HSE06 predicts that a Ga dangling bond back-bonded to three As atoms near the HfO2/GaAs(110) interface (1.0 Å into the GaAs from interface 1, the upper (110) face of GaAs against HfO2, total charge +1, reaction: Ga-H + H on an anion → bare Ga + H2) (remark: one path at one site in one model; not checked against measurements) has an energy of the transition structure minus the summed energies of a lone neutral dangling bond, a gas-phase H2 molecule and a hole at the GaAs VB maximum of -0.56 eV and a relative energy of the final state (zero = isolated neutral dangling bond + H2 gas + hole at EV of GaAs) of -0.90 eV.